crystal	case	theory	remark	result
unsupported (101) nanosheet comprising 8 cationic layers of orthorhombic Pca21-HfO2	polar c axis, Cl⁻ adsorption on the positive face and H⁺ adsorption on the negative face, 1 of each per 36 Å² surface cell	r2SCAN+rVV10	not checked against measurements	mean cation Bader charge in cation layer 7 (counted from the polarization's positive face) 2.66 e; mean cation Bader charge in cation layer 8 (counted from the polarization's positive face) 2.60 e
unsupported (001) nanosheet comprising 8 cationic layers of m-Hf0.5Zr0.5O2 (P21/c)	Hf planes alternating with Zr planes, no capping or adsorbates	r2SCAN+rVV10	not checked against measurements	mean cation Bader charge in cation layer 7 (counted from the face with the higher vacuum level) 2.66 e; mean cation Bader charge in cation layer 8 (counted from the face with the higher vacuum level) 2.59 e